Computed values

compound, symmetry, case, functional, remark, result
orthorhombic O6Pb2SnTi, Pmm2, -, r²SCAN, -, harmonic mean of the directional hole effective masses 0.596 m_e
orthorhombic F10HfSn3, Pmmm, at 12 GPa, PBE, -, cell length a 3.655 Å; unit-cell edge length b 6.484 Å; cell parameter along the c axis 7.351 Å; density ρ 6.907 g/cm3; average nearest-neighbour interatomic distance 2.264 Å; shortest bond length from Hf to its first coordination sphere 2.048 Å
orthorhombic tantalum pentoxide, Pmm2, -1.5% uniaxial strain along [010], PBEsol, -, average electron effective mass 0.58 m_e
tetragonal Ge3Si7, I-4m2, -, GFN1-xTB (tight binding), -, Voigt–Reuss–Hill shear modulus 42.68 GPa; Hill-averaged Young's modulus 109.1 GPa; C11 145.1 GPa; C12 39.96 GPa; C13 60.88 GPa; C33 121.7 GPa
hexagonal Ag3Au3Sn2, P-6m2, -, r²SCAN, -, density ρ 12.60 g/cm3; average nearest-neighbour interatomic distance 2.946 Å; cell length a 6.068 Å; cell parameter along the c axis 4.761 Å; average Au-site bond length (12 nearest neighbors) 2.993 Å
cubic lanthanum, Im-3m, -, WC, -, mean density of states in a window of roughly ±0.2 eV centred on EF 2.769 states/eV per atom; average Fermi velocity 3.181 10⁵ m/s
TaNb4C5, R-3m, at 12 GPa, MACE-MPA-0 (machine-learned potential), -, cell volume per atom 11.0 A^3/atom
monoclinic GeN2OSi, Cc, -1.5% biaxial strain in the (010) plane, PBEsol, -, longest Si–neighbour distance in the first coordination sphere 1.730 Å; out-of-plane strain normal to (010) 0.704 %
Mo2ReS5Se, -, sheet, PBEsol, doubtful, E_vac − EF 4.38 eV
BaCaTi2O6, Amm2, -, B3LYP, -, calculated bandgap 3.86 eV
YMn2O4, C2/c, +2% biaxial strain in the (001) plane, PBE, not the ground state, cell volume per atom 13.4 A^3/atom
hcp Pd, P63/mmc, "+2% biaxial strain in the (10-10) plane, other dimensions held", PET-OMAD-S (machine-learned potential), -, lowest zone-center optical phonon frequency (negative if imaginary) 60.74 cm^-1
hexagonal NbSe8W3, P-6m2, -, rev-vdW-DF2, doubtful: it includes the strain energy of another functional's geometry, ΔEf -0.59 eV/atom
trigonal Pt5SSe6Te3, P3m1, -, optB88-vdW, -, calculated bandgap 0.00 eV
hexagonal octalithium silicate, P63cm, +3% shear strain between [11-20] and [1-100], HSE06@PBE, -, calculated lowest direct bandgap 6.312 eV
rhombohedral Li2NbO6Ta, R3, -, PBE, doubtful, average electron effective mass 2.54 m_e